Nb3GaC2 (P6_3/mmc), Si substitutional on Ga (SiGa), 1 in 8 by r²SCAN => lattice constant a 3.120 Å, lattice constant c 18.90 Å, mean distance from the doped site to its 12 nearest neighbours 2.949 Å, change in volume per atom -0.449 %
orthorhombic CuGeO3, Cd substitutional on Ge (CdGe), 1 in 6 by r²SCAN+rVV10 (remark: not the ground state) => lattice constant a 8.104 Å, lattice constant b 2.965 Å, lattice constant c 4.818 Å, mean distance from the doped site to its 4 nearest neighbours 2.124 Å, change in volume per atom -0.627 %
Ba2AlBiO6 (Fm-3m) by HSE06 => lattice constant a 8.100 Å, density 7.582 g/cm³, mean distance to the nearest neighbour 2.151 Å, mean distance from Ba to its 12 nearest neighbours 2.865 Å
RuO2 (P4_2/mnm), Zr substitutional on Ru (ZrRu), 1 in 8 by r²SCAN => lattice constant a 4.550 Å, lattice constant c 3.105 Å, mean distance from the doped site to its 6 nearest neighbours 2.075 Å, change in volume per atom 3.082 %
Ga5Al3As7Sb (Pm), Sn substituting for Al (site 1 of 3), 1 in 6 by r²SCAN => lattice constant a 7.069 Å, lattice constant b 4.106 Å, lattice constant c 13.47 Å, mean distance from the doped site to its 4 nearest neighbours 2.637 Å, change in volume per atom 2.312 %
ScIn2AlO6 (C2/m), N substituting for O (3-fold site), 1 in 24 by HSE06 => lattice constant a 9.303 Å, lattice constant b 5.460 Å, lattice constant c 5.167 Å, mean distance from the doped site to its 3 nearest neighbours 2.126 Å, change in volume per atom 0.749 %
LaScHfPt2 (I-4m2), Zr substitutional on Hf (ZrHf), 11.1% Zr by r²SCAN => lattice constant a 4.572 Å, lattice constant c 10.97 Å, mean distance from the doped site to its 4 nearest neighbours 2.704 Å, change in volume per atom 0.131 %
Pb2SnBr6 (R-3m), Ga substitutional on Sn (GaSn), 1 in 4 by rVV10 => lattice constant a 4.396 Å, lattice constant c 55.85 Å, mean distance from the doped site to its 6 nearest neighbours 2.870 Å, change in volume per atom -1.277 %
Hg3SSe2 (Cm), Cd substitutional on Hg (CdHg) (next to 1 S and 3 Se), 1 in 18 by r²SCAN => lattice constant a 7.455 Å, lattice constant b 12.93 Å, lattice constant c 7.055 Å, mean distance from the doped site to its 4 nearest neighbours 2.633 Å, change in volume per atom -0.118 %
Y2PdAs2 (P63mc) by r²SCAN => lattice constant a 4.255 Å, lattice constant c 14.05 Å
NbRhCoGa (F-43m), Sn substitutional on Ga (SnGa), 1 in 8 by r²SCAN => lattice constant a 6.129 Å, mean distance from the doped site to its 8 nearest neighbours 2.702 Å, change in volume per atom 1.432 %
CoPdNi6 (Cmmm) by PBEsol => lattice constant a 4.987 Å, lattice constant b 7.029 Å, lattice constant c 5.011 Å
CaY3 (P-6m2) by r²SCAN => lattice constant a 3.686 Å, lattice constant c 12.03 Å
Tl2SnTe5 (Fmmm) by r²SCAN => lattice constant a 12.05 Å, lattice constant b 12.06 Å, lattice constant c 15.34 Å
YSeF (P-6m2) by r²SCAN => lattice constant a 3.974 Å, lattice constant c 4.008 Å
Ba2ScP2 (C2/c), Se substitutional on P (SeP), 1 in 12 by r²SCAN => lattice constant a 9.681 Å, lattice constant b 13.08 Å, lattice constant c 6.580 Å, mean distance from the doped site to its 2 nearest neighbours 2.708 Å, change in volume per atom 0.215 %
Rh6BSn4 (P63/mmc), Ga substituting for B, 1 in 4 by r²SCAN => lattice constant a 5.614 Å, lattice constant c 14.08 Å, mean distance from the doped site to its 6 nearest neighbours 2.379 Å, change in volume per atom 2.418 %
WPd2 (I4/mmm), Mo substitutional on W (MoW), 20% Mo by r²SCAN => lattice constant a 2.755 Å, lattice constant c 11.92 Å, mean distance from the doped site to its 12 nearest neighbours 2.749 Å, change in volume per atom -0.168 %
Zr4GaAl (P4/mcc), Pb substituting for Ga, 1 in 4 by r²SCAN => lattice constant a 6.789 Å, lattice constant c 5.497 Å, mean distance from the doped site to its 10 nearest neighbours 2.952 Å, change in volume per atom 2.069 %
La2Pd3AuP4 (C222) by r²SCAN => lattice constant a 6.194 Å, lattice constant b 6.197 Å, lattice constant c 9.607 Å
WIr, (110) film, about 8 Å thick ({100} on the underlying cubic axes) by PBEsol => lattice constant a 3.885 Å, lattice constant b 3.901 Å, mean distance to the nearest neighbour 2.645 Å, height between the outermost atoms 5.656 Å
MoVSe2Te2 (P-6m2), Ga substitutional on vanadium (Ga(V)), 1 in 4 by r²SCAN+D3(BJ) => lattice constant a 3.501 Å, lattice constant c 12.91 Å, mean distance from the doped site to its 6 nearest neighbours 2.610 Å, change in volume per atom 0.070 %
MgHfFe4 (F-43m) by r²SCAN => lattice constant a 6.980 Å
B2 CoGa, Fe substitutional on Co (FeCo), 1 in 16 by PBEsol => lattice constant a 2.840 Å, mean distance from the doped site to its 8 nearest neighbours 2.451 Å, change in volume per atom 0.009 %